Compound, Space group, Case, Functional, Remark, DOS within ~0.4 eV of EF [states/eV per atom]
MoNbS2Se2, "P3m1, No. 156", "As_Se center (next to 3 Mo), 1 in 8", rev-vdW-DF2, doubtful, 0.504